| crystal | space group | case | method | result |
|---|---|---|---|---|
| NbO | Pm-3m | -2% biaxial strain in the (001) plane | PBE | density of states within about 0.2 eV of the Fermi level 0.396 states/eV per atom; energy relative to the unstrained cell 20.76 meV/atom; mean in-plane stress, positive in tension -13.25 GPa |
| hcp Re | P63/mmc | - | PBE | density of states within about 0.2 eV of the Fermi level 0.850 states/eV per atom; mean Fermi velocity 5.511 10⁵ m/s |